reaction Al(CH3CH(CH2)CH3)2(CH3O)* → Al(CH3CH(CH2)CH3)(CH3O)* + CH3CH(CH2)CH3* on Al-terminated Al3Ta(110) by RPBE//rev-vdW-DF2 (remark: a bond is so stretched that an adsorbate may be little more than its pieces; the path may not begin at the reactant's pose) => ETS − EIS, with the adsorbed reactant as initial state 0.16 eV
otherwise H-covered Ge(001) with a (2×1) reconstruction, reaction SiH4(g) → SiH3* + H* (dissociative adsorption; SiH3 goes to the Ge atom and H to the Sn atom) at the two atoms of one dimer (bare Ge and bare Sn), 2.56 nm² cell by rev-vdW-DF2//r2SCAN+rVV10 (remark: r2SCAN+rVV10 missed its lab check on barriers) => barrier height referenced to the adsorbed state 1.55 eV, ETS relative to separated reactants 1.30 eV, Ea,rev 2.23 eV, overall activation energy, largest rise from any state to a later one 1.55 eV
amorphous In2O3, In atom (bonded to 5 O at 2.09 to 2.27 Å), defect-free, quenched sample 2 by LAK on r2SCAN geometries (remark: such values missed their lab check, which had only other elements; a learned potential made the glass) => ¹¹⁵In NQCC (C_Q) 127 MHz
originally bare GaN(10-10) in which 2.0 N per nm² were replaced by 3 Cl apiece, reaction N(surface) + 3/2 Cl2(g) → 3 Cl(surface) + 1/2 N2(g), 0.99 nm² cell by r2SCAN+rVV10 (remark: not checked against measurements) => average reaction energy from zero to this coverage -6.26 eV
4H-SiC (P63mc), Cl on C's site next to a vacancy of C, on the hexagonal site of C and the hexagonal site of C, net spin 1 μB at charge 0 and 0 μB at charge -1 by DD-r2SCAN (remark: such values missed their lab check) => lattice relaxation energy in charge state 0, starting from the relaxed structure of charge state -1 0.59 eV, electron–phonon coupling strength (Huang–Rhys factor) in charge state 0, from the geometry of charge state -1 9.1, effective phonon energy ħΩ in charge state 0, along the 0/-1 configuration coordinate 60 meV, lattice relaxation energy in charge state -1, starting from the relaxed structure of charge state 0 0.46 eV, electron–phonon coupling strength (Huang–Rhys factor) in charge state -1, from the geometry of charge state 0 6.8, effective phonon energy ħΩ in charge state -1, along the 0/-1 configuration coordinate 61 meV
clean Si(001)-2×1, band of the wag of SiH2 bonded to two Ge (one mode per cell) at the reacting site after the step SiH2(g) → SiH2* (at the two atoms of one dimer (bare Ge and bare Ge)), 2.4 nm² cell by r2SCAN+rVV10 (remark: the product may have lower forms) => ω_harm 583 cm^-1, harmonic frequency ω of the deuterated analog (D for H) 434 cm^-1
cleavage of the Al-O bond in Al(OH)2(H2O)-OSi(OH)3 (a model cluster for Al silicate) by aqueous H3PO4, 3 further explicit waters, etchant at 1 mol/L, a path on which the metal first binds the new group by PBE0-D3(BJ)/SMD//B3LYP-D4 (remark: this method missed its lab check; includes the metal's uptake of water; the metal may hold too few waters; forms with a further bridge, which can be much lower, were left out) => reactant-complex free energy at 25 °C, referenced to the free reactants -26.2 kJ mol⁻¹, G_rel of the 1st TS (forming Al–O bond, 25 °C, zero at separated reactants) -0.9 kJ mol⁻¹, relative Gibbs energy of intermediate 1 (bond intact, new group other than H2O on the metal center, 25 °C, separated reactants = 0) -7.5 kJ mol⁻¹, G(TS2, 2 H transfers) − G(separated reactants) at 25 °C -8.6 kJ mol⁻¹, Gibbs free energy change at 25 °C from the separated reactants to the second intermediate, with the bond intact and a new non-water ligand on the metal center -45.3 kJ mol⁻¹, Gibbs energy ΔG of transition state 3 (involving 2 hydrogen transfers) at 25 °C referenced to the reactants at infinite separation -10.4 kJ mol⁻¹
sapphire (aluminium oxide), Cd-on-Al substitution (CdAl), net spin 1 μB at charge 0 and 0 μB at charge -1 by HSE06 hybrid DFT (remark: the carrier changes its orbital on the way; from an extrapolated curve; such barriers missed their lab check, and real ones can be far lower) => classical barrier for hole capture at charge state -1 (configuration-coordinate diagram) 0.07 eV
gas-phase reaction BiMe2(NCO) → BiMe2 + NCO by r2SCAN-D4//PBE0-D3(BJ) (remark: not checked against measurements) => bond dissociation enthalpy (BDE) at 298 K 302.0 kJ mol⁻¹
hydroxylated m-HfO2(-111) with 2.3 terminal and 2.3 bridging OH groups per nm², reaction O-Hf(NMe2)3* → O-Hf(NMe2)(NMeCH2)* + HNMe2 (hydrogen transfer between ligands; following O-H* + Hf(NMe2)4 → O-Hf(NMe2)3* + HNMe2; the grafted Hf is bonded to two O of the surface), 1.31 nm² cell by r2SCAN+rVV10 => ΔE_ZPE of activation -0.13 eV, zero-point vibrational energy (ZPVE) correction to the reaction energy for forming the separated products 0.00 eV
Ru(0001)-p(2×2)-O (θ = 1/4, hcp sites), surface Ru atom (bonded to O and 9 Ru, and to Br of the adsorbate; 1.1 Å below the adsorbate-free surface's top heavy atom; one of 5 alike) beside reacted Br2 (split into 2 × Br (on Ru)), coverage 0.99 per nm² by PBEsol ΔSCF on r2SCAN+rVV10 geometries (remark: other products may be lower) => Ru 3d5/2 core-level binding energy (CLBE, Fermi-level reference, aligned to one measured peak) 280.20 eV, Ru 3d5/2 CLS relative to the substrate component 0.21 eV
nickel disilicide (Fm-3m, No. 225), Ta-on-Ni substitution (TaNi) by RPBE (remark: not checked against measurements) => relaxation volume 14.8 Å^3, formation energy sensitivity to equibiaxial tensile strain in the (001) plane, ∂E_form/∂ε -74 meV/%, formation energy change per unit tensile strain under [100] uniaxial stress -22 meV/%